Simulation summary

r2SCAN+DMFT at 600 K with a fixed double counting, paramagnetic predicts that K$_{7}$Ti$_{7}$SbTe$_{13}$ (space group R3, no. 146) (double counting: fixed, bands: r2scan, kelvin: 600) has an energy gap from paramagnetic DMFT of 0.0 eV, a max. long-lived local moment m$_{z}$ (DMFT, PM phase) of 0.86 Bohr magnetons and a largest equal-time local moment ⟨m_z²⟩^(1/2) from dynamical mean-field theory (DMFT) of 1.60 Bohr magnetons.

HSE06 gives B14Se5 (space group Cm) a theoretical E$_{gap}$ of 2.91 eV.

r2SCAN gives Eu3Cu2Se4 (space group P-1) a ΔH$_{f}$ of -1.60 eV atom⁻¹.

r2SCAN+rVV10 predicts that Sc$_{2}$S$_{5}$ (space group P$\bar{1}$, no. 2) has a ΔH$_{f}$ of -1.54 eV atom⁻¹.

r2SCAN gives CaNF (space group P$\bar{1}$, no. 2) an average volume per atom of 13.8 Å^3/atom.

HSE06 gives AlMo$_{2}$(BO$_{3}$)$_{3}$ (space group P$\bar{3}$c1, no. 165) a theoretical direct band gap of 3.63 eV, a density of 4.73 g/cm^3 and a signed distance to the hull of all other phases (positive above) of 12 meV atom⁻¹.

r2SCAN+U gives TmCuO$_{3}$ (space group Pnma, no. 62) an average volume per atom of 10.4 Å^3/atom.

linear response in PBEsol predicts that Ni$_{2}$VGe (space group P6$_{3}$/mmc, no. 194) has an electron-phonon coupling parameter λ$_{el}$-ph of 0.45.

r2SCAN predicts that Cs$_{2}$Ag$_{4}$CdFe$_{6}$F$_{26}$ (space group R$\bar{3}$m, no. 166) has a ΔH$_{f}$ of -2.37 eV atom⁻¹.

r2SCAN gives PtAlNbO6 (space group P2/m) a total magnetic moment per atom of 0.00 μ_B/atom.

r2SCAN predicts that Zn$_{3}$Mo$_{2}$N$_{4}$ (space group R3m, no. 160) has a theoretical E$_{gap}$ of 0.23 eV.

r2SCAN+rVV10 predicts that Ba$_{2}$AuSb (space group Fm$\bar{3}$m, no. 225) has a modulus of rigidity of 19 GPa and a Young's modulus (Y) of 50 GPa.

r2SCAN predicts that Co$_{2}$ZnSi (space group P$\bar{6}$m2, no. 187) has a bulk modulus B of 170 GPa.

rev-vdW-DF2 predicts that HfSnSe$_{3}$ (space group R3m, no. 160) has a ΔH$_{f}$ of -0.94 eV atom⁻¹.

r2SCAN+rVV10 gives Bi$_{2}$IrO$_{7}$ (space group Pc, no. 7) a maximum magnetic moment on an individual atom of 0.69 Bohr magnetons, a spontaneous magnetization of 0.00 T and an energy advantage of parallel spin alignment over the best alternative arrangement of -94 meV per magnetic atom.

r2SCAN+rVV10 predicts that CuZnSiPSe$_{2}$ (space group I$\bar{4}$2d, no. 122) has an average volume per atom of 20.1 Å^3/atom.

r2SCAN+rVV10 predicts that AgGaSn$_{2}$Bi$_{4}$ (space group R3m, no. 160) has an average volume per atom of 30.4 Å^3/atom.

r2SCAN predicts that BaYGe$_{2}$ (space group Pmmn, no. 59) has a total magnetic moment per atom of 0.00 μ_B/atom.

r2SCAN predicts that Fe5SiB2 (space group I4/mcm) has a bulk modulus B of 204 GPa.

r2SCAN gives AuSn$_{5}$Ge (space group Pm, no. 6) a total magnetic moment per atom of 0.00 μ_B/atom.

HSE06 predicts that Cs$_{4}$Ag$_{2}$TaVS$_{8}$ (space group F222, no. 22) has a total magnetic moment per atom of 0.00 μ_B/atom.

r2SCAN+rVV10 gives Zn2In2Se5 (space group P63/mmc) an average volume per atom of 26.4 Å^3/atom.

r2SCAN+rVV10 gives Cu$_{3}$PSe$_{2}$S$_{2}$ (space group Pmn2$_{1}$, no. 31) a bulk modulus B of 83 GPa.

r2SCAN+U predicts that Cs4Cu4MgCoScF24 (space group P2/m) (remark: the magnetic order is undecided) has a total magnetic moment per atom of 0.11 μ_B/atom.